First-principles data

Compound  Case  Theory  Remark  Distance from the O solute to the nearest Mo atom [Å]  QTAIM charge of the O solute [e]
interstitial O at the metastable form of the coincidence interface of tetragonal MoSi2(110) with O-terminated α-quartz SiO2(0001)  most stable site, solute coverage 1 atom per 1.59 nm², 9:7 coincidence cell, 19° rotation, SiO2 strained 4.4% and 4%  DFT (r2SCAN)  an idealized interface, with no sites tried inside the SiO2; the partner has distorted; the clean interface may be only metastable; the host has moments that may be an artifact  1.88  -1.34